DFT results

rhombohedral nickel subselenide, (0001) surface, 4.7-Å-thick slab / r2SCAN / theoretical E<sub>g</sub> 0.00 eV
CuRh<sub>2</sub>W [I4/mmm] / r²SCAN+SOC / theoretical E<sub>g</sub> 0.00 eV